Crystal & Space group & System & Theory & Result \\
\hline
Bi1 K1 O2 & C2/c, #15 & (100) slab, 6.4 Å slab & DFT-r2SCAN & ionization potential 5.2 eV \\
In3 Ir2 Mg3 Pd1 & - & (10-10) film, roughly 13 angstroms thick, using the ordered phase's crystallographic axes, outermost indium atoms replaced by mercury & SOGGA & density of states within about 0.2 eV of the Fermi level 0.470 states/eV per atom \\